| Compound | System | Method | Mean bond length from Sr to the ligand's carbonyl O [Å] | Sr–water bond distance (avg.) [Å] | nHB donated to outer-shell waters | Number of H-bonds accepted from outer-shell waters |
|---|---|---|---|---|---|---|
| [Sr(C5H7O2)(H2O)6]⁺ cation in water | dodecahedral, singlet, ligand bound by 2 carbonyl O; ligand, in any protonation state: acetylacetonate | B3LYP-D4/C-PCM with 12 explicit outer waters | 2.537 | 2.684 | 10 | 5 |